Compound  Space group  System  Functional  Remark  Result
α-quartz SiO2  P3221  N on O's site, charge +1, C1 symmetry  r²SCAN  -  average N–Si bond length over 2 bonds to the defect N 1.789 angstrom; total magnetic moment (spin contribution) 2 Bohr magnetons
phosphorus–nickel neutral-atom pair in isolation  -  lowest electronic state found, head-on collision, vs. center-of-mass energy  scalar-relativistic Hartree-Fock  not checked against measurements  turning-point distance for a collision energy of 3 eV 1.759 angstrom; turning-point distance for a collision energy of 10 eV 1.442 angstrom; turning-point distance for a collision energy of 30 eV 1.146 angstrom; turning-point distance for a collision energy of 100 eV 0.884 angstrom; turning-point distance for a collision energy of 300 eV 0.684 angstrom; turning-point distance for a collision energy of 1000 eV 0.4664 angstrom
amorphous HfO2 with 6.7×10¹⁴ OH/cm²  -  reaction O-H* + Hf(OtBu)4 → O-Hf(OtBu)3* + tBuOH (Hf(OtBu)4 = tetrakis(tert-butoxo)hafnium) at a full inhibitor layer of acetic acid (bound by AcOH + OH* → C2H3O2* + H2O; 6.7 per nm²), less one molecule per cell,, 1.19 nm² periodic slab, gas held at 10 Pa  transition-state theory on r2SCAN+rVV10  not checked against measurements; a higher saddle may lie on the way; a surface atom is drawn up, over an unknown barrier; an unconfirmed saddle; one patch of a glass that a learned potential made; with estimated vibrations  log10 of the rate constant of the reverse reaction in s⁻¹ at 250 °C 10.2; base-10 logarithm of the reactive sticking coefficient, 250 °C -10.7
bare ruthenium(0001)  -  MoCl5 adsorbed on a full inhibitor layer of 3-hexyne (bound by hexyne → C6H9* + ½ H2; 3.2 per nm²), less one molecule per cell,, lateral cell area: 1.57 nm²  r2SCAN+rVV10  not checked against measurements  non-dissociative adsorption energy (negative if bound) -2.78 eV
diffusion of the interstitial Cu along the Σ13 (510)[001] symmetric tilt grain boundary in rock-salt TiN  -  -  r²SCAN  not checked against measurements  segregation energy referenced to the identical defect in bulk TiN (negative values favor segregation) -7.45 eV
amorphous mixed oxide of indium, gallium and zinc in the atomic proportions 1:3:6  -  7 In atoms, sample 3, generated by quenching, no defect introduced  r²SCAN  not checked against measurements; a learned potential made the glass  SD over atoms of the In 1s chemical shift (initial state) 0.18 eV; lowest initial-state In 1s core-level shift (CLS) with respect to the mean binding energy -0.30 eV; highest initial-state In 1s binding energy minus the mean for the same atoms 0.23 eV
InGaZnO4 (amorphous, low density, 4.75 g/cm³)  -  O atom (bonded to 1 Ga and 2 Zn at 1.83 to 2.04 Å), sample 7, generated by quenching, no defect introduced  HSE06 on r2SCAN geometries  such values missed their lab check; a learned potential made the glass  ¹⁷O quadrupolar coupling constant C_Q 4.66 MHz
Nb at the Σ11 (332)[1-10] symmetric tilt grain boundary in bcc Mo  -  one solute atom per 0.93 nm²  GGA-PBEsol  the same calculation in r2SCAN missed its lab check  lowest segregation energy, referenced to a substitutional site in bulk Mo (negative values favour segregation) -0.19 eV
clean TiSi2(001) with the C54 structure  -  reaction BuPO3H2 → C4H10O3P* + H* (by C-H scission; BuPO3H2 = butylphosphonic acid), lateral cell area: 1.57 nm²  rev-vdW-DF2//r2SCAN+rVV10  not checked against measurements; other bonds change too; the slab has a lower form  energy of the adsorbed products relative to the separated reactants -1.26 eV
(0001) surface of β-Si3N4 terminated by NH2 (6.0 nm⁻²) and NH (6.0 nm⁻²)  -  etch step (*N)2(*NH)Si(CH3) + HF(g) → (*N)2SiF(CH3)···*NH2 (HF adding across the Si-N back bond (to *NH)), periodic slab with a lateral area of 1.50 nm²  HSE06-D3(BJ)//r2SCAN+rVV10 with a CCSD(T) cluster correction  r2SCAN+rVV10 missed its lab check on barriers; a higher saddle may lie on the way  activation energy from the adsorbed state 1.60 eV; E(TS) − E(separated reactants) 0.89 eV; energy barrier for the reverse reaction 0.24 eV
amorphous In-Zn mixed oxide with a molar In-to-Zn ratio of 2:1  -  O vacancy holding one H (charge 0; as H on metal; the missing O was bonded to 2 In and 1 Zn; nearest metals In at 2.0 Å, In at 2.0 Å, Zn at 3.0 Å, Zn at 3.3 Å and In at 3.7 Å)  r²SCAN  not checked against measurements; a learned potential made the glass; it may ionize in a larger cell; this form is never the stable one in HSE06  square root of the second central moment of the full EPR spectrum due to In, Ga and H hyperfine interactions 458.9 mT; RMS field spread σB of the whole In, Ga and H EPR hyperfine pattern about its center of gravity (largest single-nucleus contribution excluded) 39.2 mT; participation ratio P of the spin distribution (~170-atom cell, whole cell = 1) 0.036
fluorine-passivated Si0.5Ge0.5(100)-2×1 surface with a single F bonded to every dimer atom  -  etch step (*Ge)(*Si)SiF2 + HF(g) → (*Ge)SiF3 + *SiH (HF breaking the Si-Si back bond; once the site has reacted with 1 F2), at the Si that starts bonded to F at 1.59, F at 1.59, Si at 2.34 and Ge at 2.38 Å, whose 2.34 Å bond breaks, 1.22 nm² cell  HSE06-D3(BJ)//r2SCAN+rVV10  its k-points omit Γ, so the gap may be too wide; one random arrangement of the alloy  calculated initial thin-slab band gap including surface states 1.90 eV; slab HOMO energy vs. vacuum before the reaction step -7.38 eV; slab LUMO energy vs. vacuum before the reaction step -5.48 eV; calculated E_gap (thin slab, incl. surface states, TS) 1.72 eV; calculated electronic gap of the thin slab model with surface-bound products, counting surface states 2.00 eV